- interstitial hydrogen near the interfaces of SiO₂ with the two polar faces of GaN, 2.2 Å into the GaN from interface 2, the N face, (000-1), of GaN against SiO2, bonded to 1 N at charge +1, bonded to 3 Ga at charge -1: HSE06 (remark: one site in one model; this method missed its lab check) effective correlation energy U (charge 0) -2.73 eV
- interstitial H near the interface of amorphous Al2O3 on amorphous InGa3Zn2O8, 0.6 Å into the amorphous Al2O3 from interface 1, bonded to 1 O at charge +1, bonded to 2 O at charge -1: r²SCAN (remark: one site in one model; the H stays a proton, with its electrons on the stack's own atoms; the same calculation in HSE06 missed its lab check) effective correlation energy U (charge 0) -3.51 eV
- N on O's site in amorphous In-Ga oxide (In:Ga = 1:5), at an O site originally bonded to Ga at 1.91 Å, Ga at 2.06 Å, Ga at 2.07 Å, In at 2.33 Å: DD-PBE0 (remark: a learned potential made the glass; not checked against measurements, and a related check on crystals missed; a single hole may be bound too weakly; one site in one model) effective correlation energy U -0.50 eV
- N vacancy near the interface of Si₃N₄ on the polar faces of GaN, 5.5 Å into the amorphous Si3N4 from interface 1, the Ga face, (0001), of GaN against Si3N4, at a site bonded to 3 Si: HSE06 (remark: one site in one model; includes a wider rearrangement of the stack; the defect moves or rebonds away from this site; not converged with the cell's size; this method missed its lab check) effective correlation energy U (charge 0) -1.39 eV
- N dopant at the O site of amorphous In-Zn-O with cation ratio In:Zn = 2:1, at an O site originally bonded to In at 2.05 Å, In at 2.11 Å, In at 2.13 Å: HISS (remark: a learned potential made the glass; not checked against measurements, and a related check on crystals missed; a single hole may be bound too weakly; one site in one model) effective correlation energy U 0.80 eV
- Si_C defect near the polar-face SiO₂/4H-SiC interface, 0.4 Å into the 4H-SiC from interface 2, the C face, (000-1), of 4H-SiC against SiO2, at a site bonded to 4 Si: HISS (remark: one site in one model; the same calculation in HSE06 missed its lab check) effective correlation energy U (charge 0) 4.70 eV
- nitrogen-on-oxygen substitutional defect in amorphous indium-gallium-zinc oxide (In:Ga:Zn molar ratio of 3:1:1), at an O site originally bonded to Zn at 2.00 Å, Zn at 2.06 Å, In at 2.12 Å, In at 2.21 Å: HSE06 (relaxed in HSE06) (remark: a learned potential made the glass; not checked against measurements, and a related check on crystals missed; one site in one model) effective correlation energy U -0.28 eV
- interstitial H near the Si₀.₅Ge₀.₅/Si(001) interface, with the Si₀.₅Ge₀.₅ pseudomorphic, 0.0 Å into the Si from interface 1, bonded to 1 Ge + 1 Si at charge +1, bonded to 1 Si at charge -1: r²SCAN (remark: one site in one model; the same calculation in HSE06 missed its lab check) effective correlation energy U (charge 0) -0.33 eV
- O at an interstitial site in amorphous In-Ga-Zn oxide (In:Ga:Zn = 1:1:4 at. ratio), at a site where it rests at charge 0 as a peroxide ion, with O bonded to Zn at 2.03 Å, Zn at 2.10 Å, Zn at 2.11 Å, and O bonded to Zn at 1.96 Å, In at 2.26 Å: r²SCAN (remark: a learned potential made the glass; not checked against measurements, and a related check on crystals missed; a single hole may be bound too weakly; one site in one model) effective correlation energy U -0.26 eV
- O_i in a-In-Zn-O (In:Zn = 1:1), at a site where it rests at charge 0 as a peroxide ion, with O bonded to Zn at 2.12 Å, In at 2.19 Å, and O bonded to In at 2.25 Å, In at 2.34 Å, In at 2.55 Å: HSE06 (relaxed in HSE06) (remark: a learned potential made the glass; not checked against measurements, and a related check on crystals missed; one site in one model; includes a lasting rearrangement of the glass) effective correlation energy U -1.04 eV
- O at an interstitial site in amorphous In-Ga-Zn oxide (In:Ga:Zn = 10:1:1 at. ratio), at a site where it rests at charge 0 as a peroxide ion, with O bonded to In at 2.29 Å, In at 2.37 Å, and O bonded to Zn at 2.07 Å, In at 2.18 Å, In at 2.30 Å: r²SCAN (remark: a learned potential made the glass; not checked against measurements, and a related check on crystals missed; a single hole may be bound too weakly; one site in one model) effective correlation energy U 0.22 eV
- a-HfO₂/a-InGaZnO₄ interface with a nearby oxygen vacancy, 0.7 Å into the amorphous InGaZnO4 from interface 1, at a site bonded to 1 Hf + 1 In + 1 Zn: HISS (remark: one site in one model; a nearby site is lower; a lower state of another sort isn't counted; a lower structure may be missing; the same calculation in HSE06 missed its lab check) effective correlation energy U (charge +1) -0.68 eV
- N dopant at the O site of amorphous In-Ga-O with cation ratio In:Ga = 3:1, at an O site originally bonded to Ga at 1.84 Å, Ga at 1.88 Å, In at 2.18 Å: r²SCAN (remark: a learned potential made the glass; not checked against measurements, and a related check on crystals missed; a single hole may be bound too weakly; one site in one model) effective correlation energy U -0.13 eV
- a-Al₂O₃/a-In₃GaZn₂O₈ interface with a nearby oxygen vacancy, 4.2 Å into the amorphous Al2O3 from interface 1, at a site bonded to 3 Al: TASK (remark: one site in one model; not converged with the cell's size; a lower structure may be missing; the same calculation in HSE06 missed its lab check) effective correlation energy U (charge +1) -0.06 eV
- O_i in a-In-Ga-O (In:Ga = 1:1), at a site where it rests at charge 0 as a peroxide ion, with O bonded to Ga at 1.96 Å, Ga at 2.01 Å, and O bonded to Ga at 1.89 Å: HSE06 (remark: a learned potential made the glass; not checked against measurements, and a related check on crystals missed; a single hole may be bound too weakly; one site in one model) effective correlation energy U -0.56 eV
- O at an interstitial site in amorphous In-Ga-Zn oxide (In:Ga:Zn = 1:1:2 at. ratio), at a site where it rests at charge 0 as a peroxide ion, with O bonded to Zn at 2.01 Å, In at 2.17 Å, and O bonded to Zn at 1.97 Å, In at 2.29 Å: HISS (remark: a learned potential made the glass; not checked against measurements, and a related check on crystals missed; a single hole may be bound too weakly; one site in one model; includes a lasting rearrangement of the glass) effective correlation energy U -0.97 eV
- a Si vacancy near the interface of SiO2 on Si(110), 6.7 Å into the Si from interface 1, at a site bonded to 4 Si: HISS (remark: one site in one model; a nearby site is lower; a lower state of another sort isn't counted; the same calculation in HSE06 missed its lab check) effective correlation energy U (charge +1) 0.66 eV, effective correlation energy U (charge -1) 0.52 eV
- a Ge vacancy near the interface of SiO2 on Si0.75Ge0.25(001) strained to Si, 2.1 Å into the Si0.75Ge0.25 from interface 1, at a site bonded to 1 Ge + 3 Si: r²SCAN (remark: one site in one model; the defect moves or rebonds away from this site; includes a wider rearrangement of the stack; not converged with the cell's size; the same calculation in HSE06 missed its lab check) effective correlation energy U (charge +1) 0.08 eV
- interstitial O in a-InGaZnO₄ at a reduced density of 5.24 g/cm³, at a site where it rests at charge 0 as a peroxide ion, with O bonded to In at 2.18 Å, In at 2.21 Å, and O bonded to Ga at 1.96 Å, In at 2.22 Å: DD-PBE0 (remark: a learned potential made the glass; not checked against measurements, and a related check on crystals missed; a single hole may be bound too weakly; one site in one model; a lower form of another sort isn't counted) effective correlation energy U -1.19 eV
- an interstitial O2 molecule in amorphous In-Zn oxide (In:Zn = 1:3), at a site beside a void where it rests at charge 0 as a triplet O2 molecule, with O bonded to no metal, and O bonded to Zn at 2.27 Å: HISS (remark: a learned potential made the glass; not checked against measurements, and a related check on crystals missed; one site in one model; includes a lasting rearrangement of the glass) effective correlation energy U 0.66 eV
- interstitial-type H defect near the boundary of non-crystalline HfO₂ on non-crystalline Al₂O₃, 0.8 Å into the amorphous Al2O3 from interface 2, bonded to 1 O at charge +1, bonded to 2 Hf at charge -1: HSE06 (remark: one site in one model; the H stays a proton, with its electrons on the stack's own atoms; not converged with the cell's size; a charge may be bound only by the small cell; its depth differs with its charge; this method missed its lab check) effective correlation energy U (charge 0) -3.11 eV
- interstitial O₂ in amorphous InGaZnO_x (In:Ga:Zn = 5:1:3), at a site beside a void where it rests at charge 0 as a triplet O2 molecule, with O bonded to Zn at 2.47 Å, In at 2.64 Å, and O bonded to Zn at 2.40 Å: r²SCAN (remark: a learned potential made the glass; not checked against measurements, and a related check on crystals missed; one site in one model; includes a lasting rearrangement of the glass; in a larger cell the conduction band may take its electrons) effective correlation energy U 0.64 eV
- nitrogen-on-oxygen substitutional defect in amorphous indium-gallium-zinc oxide (In:Ga:Zn molar ratio of 3:2:1), at an O site originally bonded to Ga at 1.84 Å, In at 2.08 Å, In at 2.11 Å: HISS (remark: a learned potential made the glass; not checked against measurements, and a related check on crystals missed; a single hole may be bound too weakly; one site in one model) effective correlation energy U 0.61 eV
- nitrogen-on-oxygen substitutional defect in amorphous indium-gallium-zinc oxide (In:Ga:Zn molar ratio of 5:1:6), at an O site originally bonded to Ga at 1.82 Å, In at 2.15 Å, In at 2.16 Å: HISS (remark: a learned potential made the glass; not checked against measurements, and a related check on crystals missed; a single hole may be bound too weakly; one site in one model; may include the glass's own relaxation) effective correlation energy U 0.17 eV
- a Ge dangling bond (backed by two Ge and one O) near the interface of HfO2 on Ge(001), 0.3 Å into the Ge from interface 2, the lower (001) face of Ge against HfO2: r²SCAN (remark: one site in one model; the same calculation in HSE06 failed its lab check on Si and SiC) effective correlation energy U (charge 0) 0.28 eV
- interstitial H near the interface of HfO2 on Si(001), 3.7 Å into the Si from interface 1, the upper (001) face of Si against HfO2, bonded to 2 Si at charge +1, bonded to 1 Si at charge -1: HISS (remark: one site in one model; its depth differs with its charge; the same calculation in HSE06 missed its lab check) effective correlation energy U (charge 0) 0.06 eV
- threefold-coordinated Si atom bonded to two N and one O, close to the Si₄O₅N₂/Si(001) interface, 4.1 Å into the amorphous Si4O5N2 from interface 1: HSE06 (remark: one site in one model; this method missed its lab check) effective correlation energy U (charge 0) 1.43 eV
- N dopant at the O site of amorphous In-Zn-O with cation ratio In:Zn = 1:2, at an O site originally bonded to Zn at 1.86 Å, Zn at 1.90 Å, Zn at 1.90 Å: r²SCAN (remark: a learned potential made the glass; not checked against measurements, and a related check on crystals missed; a single hole may be bound too weakly; one site in one model) effective correlation energy U 0.37 eV
- interstitial O₂ in amorphous InGaZnO_x (In:Ga:Zn = 2:3:1), at a site beside a void where it rests at charge 0 as a triplet O2 molecule, with O bonded to no metal, and O bonded to no metal: DD-PBE0 (remark: a learned potential made the glass; not checked against measurements, and a related check on crystals missed; one site in one model; includes a lasting rearrangement of the glass) effective correlation energy U -0.02 eV
- defect of charge +2 consisting of holes self-trapped as a peroxide in an amorphous oxide of indium, gallium and zinc in the atomic ratio 3:1:2, on atoms within a few Å of an O site at the top of the valence band, originally bonded to Ga at 1.97 Å, Zn at 1.97 Å, Zn at 2.01 Å, Zn at 2.03 Å: HSE06 (relaxed in HSE06) (remark: a learned potential made the glass; not checked against measurements, and a related check on crystals missed; one site in one model) effective correlation energy U -0.47 eV
- Si dangling-bond defect with one Si–O and two Si–Si back bonds near the interface of the HfO₂/nitrided SiO₂ bilayer on (001)-oriented Si, 0.4 Å into the Si from interface 4, the lower (001) face of Si against SiO2: HISS (remark: one site in one model; the same calculation in HSE06 failed its lab check) effective correlation energy U (charge 0) 1.11 eV
- Ge vacancy near the pseudomorphic Si₀.₇₅Ge₀.₂₅/Si(001) interface, 3.4 Å into the Si0.75Ge0.25 from interface 1, at a site bonded to 2 Ge + 2 Si: TASK (remark: one site in one model; includes a wider rearrangement of the stack; the same calculation in HSE06 missed its lab check) effective correlation energy U (charge +1) -0.12 eV, effective correlation energy U (charge 0) 0.69 eV, effective correlation energy U (charge -1) 0.24 eV